DFT results

When Co1 In3 Ni2 (space group P-3m1) is calculated with rVV10, the N(E) within ~0.2 eV of EF is 0.699 states/eV per atom, the spin polarization P close to the Fermi level is -36.64 %, the maximum site-projected spin moment is 0.827 μB, the spin-orbit-induced magnetic anisotropy energy (positive for an easy axis) is -0.008 meV atom⁻¹, the magneto-crystalline anisotropy energy (MAE) per volume (positive values favour an easy axis) is -0.084 MJ/m³ and the local orbital moment on the most magnetic species is 0.067 μB.
When Cu4 Ni3 Ru1 (space group Cmm2) (+1.12% shear strain between [010] and [100]) is calculated with r2SCAN meta-GGA, the magnetic moment is 0.35 μB/atom.
When Pd1 Pt5 V4 (space group P4/mmm) is calculated with GGA-PBEsol, the average volume per atom is 14.0 Å3/atom.
When Ga2 Hf1 Mg2 Rh2 Zr1 (space group P-4m2) (P-4m2 order with 100% unlike pairs) is calculated with BEEF-vdW, the average volume per atom is 17.4 Å3/atom.
When Co2 Ge3 La2 Pb1 Si2 (space group Ima2) is calculated with MACE-MPA-0 (machine-learned potential), the shear sound speed (polycrystalline) is 2.363 km s⁻¹ and the Debye temperature derived from elastic moduli is 291.5 K.
We ran HSE06+D3 on CIN (space group R3m) and found that its theoretical minimum direct band gap is 5.850 eV.
We ran SCAN on Au1 Mn3 N1 (space group P-4m2) and found that its average volume per atom is 12.9 Å3/atom.
When Al2 Ge1 In2 Mg1 O8 (space group Cm) is calculated with r2SCAN meta-GGA, the theoretical minimum direct band gap is 3.099 eV.